Computed values

We ran SevenNet-0 (machine-learned potential) on HfPt2Cu (I4/mmm) (remark: without LO-TO splitting) and found that its highest-frequency Γ mode without LO–TO splitting is 143 1/cm.
When ordered In1.5Al0.5S3 (Cm) (under +2.4% shear between [100] and [010]) is calculated with rVV10 (remark: without LO-TO splitting), the highest-frequency Γ mode without LO–TO splitting is 507 1/cm.
When BrMgO (C2/m) is calculated with HSE06+D3 (remark: without LO-TO splitting), the highest-frequency Γ mode without LO–TO splitting is 1001 1/cm.
We ran PET-MAD-S 1.6 (machine-learned potential) on SrIn5 (P6/mmm) (+2.25% shear strain between [11-20] and [0001]) (remark: without LO-TO splitting) and found that its highest-frequency Γ mode without LO–TO splitting is 134 1/cm.
When As2Se3 (C2/m) (-1% uniaxial strain along [010]) is calculated with MACE-MPA-0+D3(BJ) (machine-learned potential) (remark: without LO-TO splitting), the highest-frequency Γ mode without LO–TO splitting is 243 1/cm.
We ran r2SCAN on IrRhPt10 (I4/mmm) (+3% biaxial strain in the (001) plane) (remark: without LO-TO splitting) and found that its highest-frequency Γ mode without LO–TO splitting is 197 1/cm.
When Cu2STe2 (C2/m) is calculated with PBEsol (remark: without LO-TO splitting), the highest-frequency Γ mode without LO–TO splitting is 304 1/cm.
When Ir3Ga2Al (P4/mmm) is calculated with SevenNet-0 (machine-learned potential) (remark: without LO-TO splitting), the highest-frequency Γ mode without LO–TO splitting is 323 1/cm.
When Hg3S2Se (Immm) (using the Cd3S2Se cell parameters) is calculated with MACE-MPA-0 (machine-learned potential) (remark: without LO-TO splitting), the highest-frequency Γ mode without LO–TO splitting is 213 1/cm.
We ran MACE-MPA-0 (machine-learned potential) on CaCo2O6 (P-31m) (remark: doubtful: it relaxed to a cell whose proportions differ from the given one's by over 8%; without LO-TO splitting) and found that its highest-frequency Γ mode without LO–TO splitting is 530 1/cm.
In the lab, O2Zr (monoclinic, P21/c) shows a highest zone-centre phonon of 757 cm⁻¹ (highest Raman-active mode, Raman spectroscopy). We ran r2SCAN on polar orthorhombic O2Zr (remark: without LO-TO splitting) and found that its highest-frequency Γ mode without LO–TO splitting is 724 1/cm.
We ran PET-OMAD-S (machine-learned potential) on La2Zr2O7 (C2/m) (remark: without LO-TO splitting) and found that its highest-frequency Γ mode without LO–TO splitting is 752 1/cm.
We ran r2SCAN on In2GaAsPSb (Cm) (+2.25% shear strain between [100] and [010]) (remark: without LO-TO splitting) and found that its highest-frequency Γ mode without LO–TO splitting is 339 1/cm.
When ordered AlP0.8Sb0.2 (R3m) (using the Al5As4Sb cell parameters) is calculated with r2SCAN (remark: without LO-TO splitting), the highest-frequency Γ mode without LO–TO splitting is 431 1/cm.
We ran PET-OMAD-S (machine-learned potential) on Ag5Ca (P6/mmm) (remark: without LO-TO splitting) and found that its highest-frequency Γ mode without LO–TO splitting is 219 1/cm.
We ran MACE-MPA-0+D3(BJ) (machine-learned potential) on MgTe (R-3m) (under biaxial strain of +0.5% in the (0001) plane) (remark: without LO-TO splitting) and found that its highest-frequency Γ mode without LO–TO splitting is 253 1/cm.
We ran CHGNet 0.3.0 (machine-learned potential) on B2 AlRu (remark: without LO-TO splitting) and found that its highest-frequency Γ mode without LO–TO splitting is 164 1/cm.
When AlBGa2Sb4 (P3m1) is calculated with r2SCAN (remark: without LO-TO splitting), the highest-frequency Γ mode without LO–TO splitting is 527 1/cm.
When FeGa2Si (P6_3/mmc) ((0001) in-plane biaxial strain of -3.6%, no out-of-plane cell relaxation) is calculated with PBEsol (remark: without LO-TO splitting), the highest-frequency Γ mode without LO–TO splitting is 457 1/cm.
When InAl5As3P3 (P3m1) (-3% biaxial strain in the (0001) plane) is calculated with r2SCAN (remark: without LO-TO splitting), the highest-frequency Γ mode without LO–TO splitting is 478 1/cm.
When rock-salt HfC (Fm-3m) (+1% uniaxial strain along [110]) is calculated with PBEsol (remark: without LO-TO splitting), the highest-frequency Γ mode without LO–TO splitting is 458 1/cm.
We ran PET-OMat-S (machine-learned potential) on MoSc2Zn5 (I4mm) (remark: without LO-TO splitting) and found that its highest-frequency Γ mode without LO–TO splitting is 263 1/cm.
When MgMoRu2 (P4/mmm) is calculated with PBEsol (remark: without LO-TO splitting), the highest-frequency Γ mode without LO–TO splitting is 335 1/cm.
We ran r2SCAN on ordered In0.8Ga0.2P (R3m) (remark: without LO-TO splitting) and found that its highest-frequency Γ mode without LO–TO splitting is 364 1/cm.